Simulation summary

Calculations on the ZnSe/ZnS₀.₅₆₂₅Se₀.₁₈₇₅Te₀.₂₅ interface, (110) orientation, at the in-plane lattice constant of GaAs with HSE06 + spin-orbit coupling yield a conduction-band edge of ZnS₀.₅₆₂₅Se₀.₁₈₇₅Te₀.₂₅ above that of ZnSe of 0.0505 eV, a valence-band edge of ZnSe above that of ZnS₀.₅₆₂₅Se₀.₁₈₇₅Te₀.₂₅ of -0.236 eV, a calculated Eg(ZnSe) of 2.32 eV and a calculated Eg(ZnS₀.₅₆₂₅Se₀.₁₈₇₅Te₀.₂₅) of 2.13 eV.
Calculations on In0.625Al0.375As0.9375Sb0.0625/In0.625Ga0.375As on InP(110) with HSE06 + spin-orbit coupling yield a conduction-band edge of In₀.₆₂₅Ga₀.₃₇₅As above that of In₀.₆₂₅Al₀.₃₇₅As₀.₉₃₇₅Sb₀.₀₆₂₅ of -0.407 eV, a valence-band edge of In₀.₆₂₅Al₀.₃₇₅As₀.₉₃₇₅Sb₀.₀₆₂₅ above that of In₀.₆₂₅Ga₀.₃₇₅As of -0.0807 eV, a calculated Eg(In₀.₆₂₅Al₀.₃₇₅As₀.₉₃₇₅Sb₀.₀₆₂₅) of 1.04 eV and a calculated Eg(In₀.₆₂₅Ga₀.₃₇₅As) of 0.553 eV.
With HSE06 + spin-orbit coupling, we obtain for the GaAs₁₋ₓSbₓ (x = 0.5)/In₀.₅Al₀.₀₆₂₅Ga₀.₄₃₇₅As interface, (001) orientation, at the in-plane lattice constant of AlP₀.₃₇₅Sb₀.₆₂₅ a conduction-band edge of In₀.₅Al₀.₀₆₂₅Ga₀.₄₃₇₅As above that of GaAs₀.₅Sb₀.₅ of -0.392 eV, a valence-band edge of GaAs₀.₅Sb₀.₅ above that of In₀.₅Al₀.₀₆₂₅Ga₀.₄₃₇₅As of 0.394 eV, a calculated Eg(GaAs₀.₅Sb₀.₅) of 0.707 eV and a calculated Eg(In₀.₅Al₀.₀₆₂₅Ga₀.₄₃₇₅As) of 0.710 eV.
With HSE06 + spin-orbit coupling, we obtain for In0.4375Al0.5625As/InP on InP(001) a conduction-band edge of InP above that of In₀.₄₃₇₅Al₀.₅₆₂₅As of -0.310 eV, a valence-band edge of In₀.₄₃₇₅Al₀.₅₆₂₅As above that of InP of 0.166 eV, a calculated Eg(In₀.₄₃₇₅Al₀.₅₆₂₅As) of 1.53 eV and a calculated Eg(InP) of 1.38 eV.